r2SCAN+rVV10 with HSE06 band edges run on Mo2ZrO8 (space group #12), native Zr interstitial (Zr_i), in the growth that favours it most finished: formation energy in the +4 charge state with the Fermi level at the valence band maximum = -8.01 eV, formation energy in the +3 charge state with the Fermi level at the valence band maximum = -5.10 eV, formation energy in the +1 charge state with the Fermi level at the valence band maximum = 1.66 eV
r2SCAN with HSE06 band edges run on ZnO (space group #216), O-site S (S_O), in the growth that favours it most (remark: further charges may be stable) finished: formation energy in the +2 charge state with the Fermi level at the valence band maximum = 0.90 eV, formation energy in the +1 charge state with the Fermi level at the valence band maximum = 1.03 eV
r2SCAN with HSE06 band edges run on ordered Hf0.25Zr0.75O2 (space group #121), Hf-site Cr (Cr_Hf), in the growth that favours it most finished: formation energy in the +2 charge state with the Fermi level at the valence band maximum = -2.96 eV, formation energy in the +1 charge state with the Fermi level at the valence band maximum = -1.03 eV, formation energy in the 0 charge state with the Fermi level at the valence band maximum = 1.03 eV, formation energy in the -1 charge state with the Fermi level at the valence band maximum = 3.67 eV, formation energy in the -2 charge state with the Fermi level at the valence band maximum = 8.39 eV, formation energy in the -4 charge state with the Fermi level at the valence band maximum = 19.45 eV
r2SCAN with HSE06 band edges run on alpha-Mg2GeO4, Ge-site Al (Al_Ge), in the growth that favours it most (remark: further charges may be stable) finished: formation energy in the 0 charge state with the Fermi level at the valence band maximum = 1.98 eV, formation energy in the -1 charge state with the Fermi level at the valence band maximum = 4.01 eV
r2SCAN with HSE06 band edges run on baddeleyite (ZrO2), interstitial Ta (Ta_i), in the growth that favours it most (remark: further charges may be stable) finished: formation energy in the +1 charge state with the Fermi level at the valence band maximum = 1.16 eV
r2SCAN with HSE06 band edges run on Ti3Ca2O8 (space group #12), Ti-site Nb (Nb_Ti), site 4h at 0 0.27 0.5, in the growth that favours it most (remark: further charges may be stable) finished: formation energy in the +1 charge state with the Fermi level at the valence band maximum = -3.50 eV, formation energy in the 0 charge state with the Fermi level at the valence band maximum = 0.21 eV
r2SCAN with HSE06 band edges run on SrLaMgTaO6 (space group Pc), Co on Mg's site, in the growth that favours it most (remark: further charges may be stable) finished: formation energy in the 0 charge state with the Fermi level at the valence band maximum = 0.20 eV
r2SCAN with HSE06 band edges run on MoY6O12 (space group #148), Mo-site Nb (Nb_Mo), in the growth that favours it most finished: formation energy in the 0 charge state with the Fermi level at the valence band maximum = 1.09 eV, formation energy in the -1 charge state with the Fermi level at the valence band maximum = 1.99 eV
r2SCAN+rVV10 with HSE06 band edges run on V2O5 (space group #62), vanadium-site Ce (Ce_V), site 4c at 0.07 0.25 0.11, in equilibrium with the phases into which the crystal would decompose finished: formation energy in the 0 charge state with the Fermi level at the valence band maximum = 3.51 eV, formation energy in the -1 charge state with the Fermi level at the valence band maximum = 5.34 eV
r2SCAN with HSE06 band edges run on Ta2Ca4O9 (space group #14), Ca on the Ta site (Ca_Ta), site 4e at 0.33 0.51 0.16, in the growth that favours it most finished: formation energy in the +3 charge state with the Fermi level at the valence band maximum = -0.15 eV
r2SCAN with HSE06 band edges run on SrNH (space group Pnma), O on N's site, in the growth that favours it most finished: formation energy in the +1 charge state with the Fermi level at the valence band maximum = -0.40 eV
r2SCAN with HSE06 band edges run on HfMg2O4 (space group #12), Hf on the Mg site (Hf_Mg), in the growth that favours it most (remark: further charges may be stable) finished: formation energy in the +2 charge state with the Fermi level at the valence band maximum = -7.83 eV, formation energy in the +1 charge state with the Fermi level at the valence band maximum = -3.53 eV, formation energy in the 0 charge state with the Fermi level at the valence band maximum = 1.75 eV